## SnZr3O8 (Amm2)
mBJ results
theoretical E_gap: 4.6 eV

## BiBO₃ (No. 62), pressurized to 3 GPa
HSEsol results
theoretical E_gap: 4.1 eV

## ordered KSn₀.₅Ge₀.₅Cl₃ (No. 123), pressurized to 6 GPa
HSE06+D3(BJ) results
theoretical E_gap: 0.0 eV

## SnGe₅ (No. 156)
DFT-PBE results
theoretical E_gap: 0.0 eV

## B₆P (No. 166), pressurized to 4.5 GPa
HSE06@PBE results
remark: doubtful: the k-points may have missed a band edge, or a crossing of bands
theoretical E_gap: 3.5 eV
measured: B6P (rhombohedral, R-3m) at ambient pressure: band gap 3.4 eV (298 K, indirect)

## Ti₂Nb₂VN₅ (No. 160), +1.5% biaxial strain in (0001), no Poisson relaxation
DFT-PBEsol results
theoretical E_gap: 0.0 eV

## LaLuO₃ (No. 156), pressurized to 4 GPa
GW (G₀W₀@PBE) results
remark: doubtful: the result may have an error that comes from the set-up or the analysis
theoretical E_gap: 4.8 eV
measured: LaLuO3 (perovskite, Pnma) at ambient pressure: optical gap 5.6 eV

## D023 HfAl₃ (No. 139)
optB88-vdW results
theoretical E_gap: 0.0 eV
measured: band gap 0 eV (metallic, no gap)

## Ba2ZrPbO6 (P4/mmm)
vdW-DF-C09 results
theoretical E_gap: 1.1 eV

## ScGaZnO₄ (No. 160)
DFT-PBE results
theoretical E_gap: 2.3 eV

## Sr2BiTaO6 (P21/c)
DFT-PBE results
theoretical E_gap: 0.0 eV

## SiMoN₂F₄ (No. 38), with the lattice vectors of GeMoN₂F₄
GLLB-SC results
theoretical E_gap: 4.0 eV